DFT results

Formula, Space group, System, Method, Remark, Result
baddeleyite (zirconium(IV) oxide), -, "Vac_O center, charge -1, spin 1/2, on the O site with 4 Zr at a mean 2.21 Å, about C1 symmetry, nucleus: Zr with 7 O at 2.05 to 2.29 Å, 5.81 Å from the atom with the most spin", DFT-HSE06, -, net spin within the atom's Voronoi cell 0.012 electrons; s contribution to the site's PAW-sphere spin magnetisation 0.003 electrons; atomic d spin population ρ_d (PAW sphere) 0.009 electrons
"hydroxylated low-quartz SiO2(0001) with 9.7 × 10^14 cm⁻² geminal silanols, after adsorbing 2.8 × 10^14 cm⁻² HCl", -, "reaction HCl(g) → HCl(surface, split or whole), 1.44 nm² supercell", HSE06//r2SCAN+rVV10, not checked against measurements, "integral reaction energy at this coverage, averaged from zero coverage -0.16 eV; interval-averaged reaction energy (coverage from 1.4/nm² to the current coverage) -0.16 eV"
InGaZnO4 in the amorphous state, -, "O atom (bonded to 1 In, 2 Ga and 1 Zn; 3.28 Å from the defect) at an O vacancy (charge 0; the missing O was bonded to 1 In, 1 Ga and 1 Zn; nearest metals Ga at 1.8 Å, In at 2.1 Å, Zn at 2.4 Å, Ga at 2.8 Å and Ga at 3.2 Å)", DFT-r2SCAN, "such values missed their lab check; a learned potential made the glass; it may ionize in a larger cell; the sign means little, as η is near 1", nuclear quadrupole coupling constant C_Q of ¹⁷O -1.44 MHz; quadrupolar asymmetry 0.93
ScBr2* → ScBr* + Br* on Al/Sc-terminated Al3Sc(111), -, -, harmonic transition-state theory on r2SCAN+rVV10//rev-vdW-DF2, the same calculation in rev-vdW-DF2 missed its lab check on barriers, "log10 of the rate constant of the forward reaction in s⁻¹ at 200 °C 1.6; log10 of the rate constant of the forward reaction in s⁻¹ at 300 °C 3.5; log10 of the rate constant of the forward reaction in s⁻¹ at 400 °C 4.8; log10 of the site-normalized backward rate constant in s⁻¹ at unit coverages, 300 °C 11.2"
HCHO adsorbed on Si-terminated hexagonal MoSi2(10-11), -, -, rev-vdW-DF2, this method missed its lab check, "surface binding energy of the adsorbate, E_b (negative if bound) -1.91 eV; energy of formation from CH4(g), H2O(g) and H2(g) 0.43 eV"
interstitial N2 molecule in amorphous In-Ga-Zn oxide (In:Ga:Zn = 3:1:1), -, "charge 0, as an N2 molecule, with N bonded to In at 2.62 Å, and N bonded to no metal", DFT-r2SCAN, a learned potential made the glass, internuclear separation of the bonded N–N pair 1.096 Å; largest harmonic vibrational wavenumber with only the defect atoms free to move 2363 cm^-1; average Bader charge of those N atoms -0.05 e
bare W(110) versus amorphous Si3N4 with 4.3 NH2 and 4.3 NH per nm², -, "initial uptake of HfCl4 after the inhibitor thiophene (100 Pa; a full layer wherever it stays), precursor at 10 Pa", transition-state theory on rev-vdW-DF2//r2SCAN+rVV10 (no better than guessing on published processes), "this method missed its lab check on sticking probabilities; first steps on ideal surfaces, not a film's selectivity; one patch of a glass that a learned potential made; the limits are for a further step that takes 1 s or no time; the slab has a lower form; this approach missed its lab check on selectivity; uptake on Si3N4 may be too high; uptake on W(110) is rough", "lower bound on the base-10 logarithm of the uptake rate on W(110) relative to Si3N4 at 150 °C -13.4; lower bound on the base-10 logarithm of the uptake rate on W(110) relative to Si3N4 at 250 °C -14.2; lower bound on the base-10 logarithm of the uptake rate on W(110) relative to Si3N4 at 350 °C -14.8; orders of magnitude by which uptake on W(110) is faster than on Si3N4 at 150 °C, upper limit -0.6; orders of magnitude by which uptake on W(110) is faster than on Si3N4 at 250 °C, upper limit -1.2; orders of magnitude by which uptake on W(110) is faster than on Si3N4 at 350 °C, upper limit -1.7"
gaseous SiHMe⁺, -, "doublet, cation of: hydrido(methyl)silicon", ωB97X-D3(BJ), -, Si partial atomic charge (Hirshfeld) 0.80 e; Hirshfeld partial charge on the terminal hydrogen bound to the central silicon 0.02 e; q_Hirshfeld(CH₃) 0.17 e; Hirshfeld ρ_s(Si) 0.77; Hirshfeld spin population on the terminal H atom bonded to the central Si 0.10; net Hirshfeld spin population (α − β) on Me 0.14
clean (110) facet of Mo, -, "reaction Ru(tmm)(CO)3 → Ru(tmm)(CO)2* + CO* (Ru(tmm)(CO)3 = tricarbonyl(trimethylenemethane)ruthenium) at a full inhibitor layer of bis(dimethylamino)dimethylsilane (bound by SiMe2(NMe2)2 → SiC6H17N2* + ½ H2; 2.0 per nm²), A = 1.54 nm², P = 10 Pa", transition-state theory on optB88-vdW//r2SCAN+rVV10, "not checked against measurements; from a constrained structure, not a true saddle; the inhibitors move aside, over an unknown barrier; the rate leaves out the wait in a deeper state, so may be far too fast; the top may be a constrained point on the way into the layer; with estimated vibrations", "common logarithm of the forward reaction rate coefficient (per second, from the adsorbed state) at 250 °C 11.7"
CoSi, P213, "interstitial C, most stable site, C next to 2 Si and 3 Co", DFT-r2SCAN, -, minimum C-Si distance 1.73 Å; minimum C-Co distance 1.81 Å; distance between the C atom and the closest Si site of the perfect lattice 1.26 Å
"Si(100)(2×1)-H, one H atop each dimer atom", -, "etch step (*Si)2(*SiH)SiF + H2O(g) → (*Si)(*SiH)SiF(OH) + *SiH (H2O breaking the Si-Si back bond), 1.18 nm² supercell", r2SCAN+rVV10, not checked against measurements, "pre-reaction adsorption energy, negative for a bound state -0.35 eV; ΔE_rxn (separated reactants → product) -0.44 eV"
the reaction Ru(CH2CHCHCH2)(PhEt)(g) + 11/2 O2(g) → Ru(s) + PhEt(g) + 4 CO2(g) + 3 H2O(g), -, PhEt: ethylbenzene, ωB97M-V with measured sublimation enthalpies, this method missed its lab check, ΔH_rxn(298 K) -25.56 eV
β-Si3N4(0001) with 6.0 OH and 6.0 NH per nm², -, "inhibitor layer of butanal (bound by butanal + H* → C4H9O*), 1.50 nm² cell", r2SCAN+rVV10, this method missed its lab check on layers' densities and losses; the slab has a lower form; this layer may not form, "saturation coverage, until sites run out or further molecules gain over 0.5 eV less than the first 6.0 molecules per nm²"
gas-phase reaction SbMeCl2 → SbCl2 + Me, -, -, ωB97M(2)//PBE0-D3(BJ), -, enthalpy of bond dissociation at 298 K 254.2 kJ/mol
"splitting of adsorbed BH2N(C(CH3)(NCH3))(CH3) into surface-bound BH2 and N,N'-dimethylacetamidinate fragments on the (111) face of nickel", -, "Me-amd: N,N'-dimethylacetamidinate", optB88-vdW//rev-vdW-DF2, the same calculation in rev-vdW-DF2 missed its lab check, activation barrier relative to the adsorbed reactant 0.84 eV; apparent activation energy relative to the gas-phase reactant -1.47 eV
gaseous NiF(OH)⁺, -, "quartet, cation of: fluoro(hydroxo)nickel", ωB97X-D3(BJ), -, Ni partial atomic charge (Hirshfeld) 0.92 e; F partial atomic charge (Hirshfeld) -0.13 e; q_Hirshfeld(OH) 0.21 e; Hirshfeld ρ_s(Ni) 1.93; Hirshfeld ρ_s(F) 0.33; Hirshfeld spin population on the hydroxo ligand 0.75
gas-phase reaction InMe(NH2)2 → In(NH2)2 + Me, -, -, CCSD(T)//PBE0-D3(BJ), not checked against measurements, enthalpy of bond dissociation at 298 K 268.2 kJ/mol
"F-covered monoclinic HfO2(-111), 18.3 F atoms/nm²", -, "ligand transfer F* + BCl3 → Cl* + BFCl2, which hands Cl to a top Hf atom (originally bonded to 5 F and 3 O; already with 2 Cl in place of as many F; already 2.8 Å from its original site), 1.31 nm² supercell", HSE06-D3(BJ)//r2SCAN+rVV10, "r2SCAN+rVV10 missed its lab check on barriers; a higher saddle may lie on the way; other bonds change too; the saddle covers only part of the step; the starting surface has a lower form; the surface is metastable, as it has a lower form", reverse activation barrier relative to the adsorbed products 0.79 eV
vacant O site near the boundary between non-crystalline SiO2 and non-crystalline InGaZnO4 (model 2), -, "6.6 Å into the amorphous InGaZnO4 from interface 1, total charge +2, reaction: H in the O vacancy + H on a nearby anion → the vacancy + H2", HISS, one path at one site in one model; the end is hardly a minimum; not checked against measurements, "E_a,rev 0.01 eV"
(0001) facet of a graphite crystal, -, "one impact of a neutral 5 eV Ar atom, incidence angle 60° from the surface normal, impact parameters 1.62 and 0.99 Å to two top-layer C atoms, slab at 0 K, depth measured from the topmost host atom, positive inward", r2SCAN molecular dynamics, "one trajectory, not a mean", projectile depth in the 1.3 fs snapshot -3.44 Å; projectile depth in the 15.6 fs snapshot -3.09 Å; projectile depth in the 28.6 fs snapshot -2.78 Å; projectile depth in the 41.6 fs snapshot -2.51 Å; projectile depth in the 57.2 fs snapshot -2.30 Å; projectile depth in the 72.8 fs snapshot -2.26 Å
amorphous In-Ga-Zn oxide (In:Ga:Zn = 4:1:1), -, "O atom (bonded to 3 In and 1 Zn; 2.58 Å from the defect) at interstitial H (charge -1; as H on metal; nearest metals In at 1.8 Å, Zn at 2.1 Å, In at 2.6 Å, Zn at 2.8 Å and In at 3.0 Å)", DFT-r2SCAN, "not checked against measurements; a learned potential made the glass; usually not the lowest form at this charge; without the cell's charged background, about 0.2 eV higher per unit of positive charge; with the core hole its sign may differ", initial-state O 1s core-level binding energy shift relative to the O average in the defect-free film 0.56 eV; initial-state O 1s core-level binding energy shift relative to the same atom in the defect-free structure -0.10 eV
gas-phase silylation InCp + SiH4 → In(SiH3) + CpH, -, -, ωB97M-V//ωB97X-D3(BJ), not checked against measurements, activation enthalpy at 298 K relative to the separated reactants on the singlet surface 211.5 kJ/mol
H2* + Cl* → HCl* + H* step on the Si-terminated (112) facet of tetragonal WSi2, -, -, optB88-vdW//rev-vdW-DF2, the same calculation in rev-vdW-DF2 missed its lab check, activation energy relative to the separately adsorbed reactants 1.27 eV
Ti, P63/mmc, slip by 1/3[-12-10] on (10-11), DFT-r2SCAN, not checked against measurements; this method probably overstates the magnetism, "unstable stacking energy, atoms relaxed only perpendicular to the fault plane 872 mJ/m²; position of the unstable stacking fault as a fraction of the slip vector (normal relaxation only) 0.5; τ_max (relaxed only along the normal) 10.36 GPa"
amorphous InZnO_x (In/Zn = 1/5), -, "Zn atom (bonded to 4 O; 2.75 Å from the defect) at interstitial H (charge -1; as H on metal; nearest metals Zn at 1.6 Å, Zn at 1.7 Å, Zn at 2.7 Å, Zn at 2.8 Å and In at 2.8 Å)", HSE06 on r2SCAN geometries, such values missed their lab check; a learned potential made the glass; usually not the lowest form at this charge, electric quadrupole interaction constant C_Q(⁶⁷Zn) 21.4 MHz
Cl-passivated Si(001)-(2×1), -, "reaction P(SiH3)3(g) + Cl* → P(SiH3)2* + SiH3Cl(g) (exchange with a surface group; the two bonds swap partners) at a surface Ge atom next to Ge, 2.36 nm² supercell", transition-state theory on ωB97M-V//r2SCAN+rVV10 with a CCSD(T) cluster correction, not checked against measurements, "log k (base 10, s⁻¹) referenced to the adsorbed state, T = 800 °C 5.3; log k (base 10, s⁻¹) referenced to the adsorbed state, T = 1000 °C 5.9"
"reaction SiCl3F(a) → SiCl2F(a) + Cl(a) on IrSi(011), Si termination, b < a < c axis convention", -, -, r2SCAN+rVV10//rev-vdW-DF2, not checked against measurements, ΔE_rxn (species adsorbed separately) -1.89 eV
amorphous indium gallium zinc oxide with an atomic ratio of In:Ga:Zn = 2:1:3, -, "O atom (neighbours Ga at 1.93 Å (which has 5 O), Zn at 1.97 Å (4 O), Zn at 2.05 Å (4 O); 2.64 Å from the defect) at interstitial H (charge 0; as H on metal; nearest metals Zn at 1.7 Å, Zn at 1.7 Å, Zn at 2.6 Å, Zn at 2.8 Å and Zn at 3.1 Å)", DFT-r2SCAN, a learned potential made the glass; this form is never the stable one in HSE06, ¹⁷O Fermi contact term -23.9 MHz; ¹⁷O hyperfine coupling A_xx (smallest-magnitude principal value) -3.5 MHz; intermediate-magnitude principal value of the ¹⁷O hyperfine tensor -3.8 MHz; largest-magnitude ¹⁷O A-tensor principal component -64.3 MHz
4H-carborundum, -, "H_i-P_C associate, 4H polytype, charge 0, Cs symmetry, local vibrational mode: the highest of 3, mainly a stretch of Si-H", DFT-r2SCAN, -, kinetic energy distribution (KED) fraction for the H atom in the defect 0.98; angle between the c axis and the displacement of the defect H atom 71 degrees
gaseous Et2O, -, name: diethyl ether, ωB97M-V//ωB97X-D3(BJ), -, O 2p character of the orbital vacated on vertical ionization 67 %; H 1s character of the orbital vacated on vertical ionization 25 %; C 2p character of the orbital vacated on vertical ionization 7 %; r.m.s. radius of the orbital that loses an electron on vertical ionisation 1.4 Å
subsurface oxygen occupying an interstitial position in Al(111), -, "O areal density 2.0 nm⁻², energetically preferred site in the top 2.15 Å of the solid", r2SCAN+rVV10 on rescaled rev-vdW-DF2 geometries, the same calculation in rev-vdW-DF2 missed its lab check on pure metals, O absorption energy relative to H2O(g) − H2(g) (negative if exothermic) -1.31 eV; E − E(O on surface) 0.87 eV
gas-phase dissociative ionization e⁻ + GeMe2F → GeMe2 + F⁺ + 2 e⁻, -, -, B2GP-PLYP-D3(BJ)//ωB97X-D3(BJ), not checked against measurements; a structure keeps a stray imaginary mode, thermochemical threshold E_th(0 K) 21.75 eV